compound	case	functional	remark	core-level Zr 3d5/2 binding-energy shift (relative to the substrate's own line) [eV]	initial-state part of the Zr 3d5/2 shift (relative to the substrate's own line) [eV]	final-state (screening) part of the Zr 3d5/2 shift (relative to the substrate's own line) [eV]
hydroxylated monoclinic ZrO2(-111), with 4.5 bridging OH per nm²	surface Zr atom (bonded to 6 O; 1.3 Å below the adsorbate-free surface's top heavy atom) beside reacted Cl2 (split into Cl (on Zr) and ClHO (with OH from the slab, on Zr)), coverage 0.75 per nm²	r2SCAN ΔSCF on r2SCAN+rVV10 geometries	its lab check passed, but had no case like this; other products may be lower; less sure for a transition metal in a compound	0.38	0.29	0.09